According to PBEsol, polar orthorhombic (Pca21) HfO2 with Gd on 6.25% of the cation sites and Nb on 6.25% of the cation sites (zero external stress, one special quasi-random Hf28Gd2Nb2O64 cell, domain-wall-free switching with interchange of the spacer and polar layers) (remark: not checked against measurements; another path to the same state is lower) has a switching barrier of 77.6 meV per formula unit.
At the r²SCAN level, HfO2 (polar orthorhombic Pca2₁) doped with Al on 12.5% of the cation sublattice and charge-balanced by vacancies on 3.12% of O sites (unstressed, one Hf28Al4O62 SQS, uniform polarization inversion, SA-type oxygen displacement across the cation planes, Pbcm structure on the path) (remark: not checked against measurements; a more distorted form of the stress-free polar phase is lower) shows a switching barrier of 197.0 meV per formula unit, an energy of the reversed state relative to the start, with the dopants left in place of 21.0 meV per formula unit and a spontaneous polarization (half the charge switched along c) of 85.8 μC/cm².
At the PBEsol level, Mg-substituted wurtzite ZnO (50% cation-site substitution) (ε = +2% (biaxial), (0001) film, Zn24Mg24O48 SQS supercell, collective wurtzite-to-wurtzite inversion via the layered-hexagonal geometry) (remark: not checked against measurements) shows a switching barrier of 73.4 meV per formula unit and an energy of the reversed state relative to the start, with the dopants left in place of 0.0 meV per formula unit.
According to r²SCAN, polar orthorhombic (Pca21) HfO2 with Al on 6.25% of the cation sites and Nb on 6.25% of the cation sites (no applied stress, one quasirandom Hf28Al2Nb2O64 supercell, single-domain homogeneous reversal by way of the T phase (P4_2/nmc)) (remark: not checked against measurements; the tetragonal structure is distorted) has a switching barrier of 42.3 meV per formula unit, an energy of the reversed state relative to the start, with the dopants left in place of 3.4 meV per formula unit and a spontaneous polarization (half the charge switched along c) of 46.4 μC/cm².